Simulation summary

| crystal | space group | functional | density of states within about 0.4 eV of the Fermi energy [states/eV per atom] |
|---|---|---|---|
| BaHfIr<sub>6</sub>Si<sub>4</sub> | No. 191 | DFT-PBEsol | 0.356 |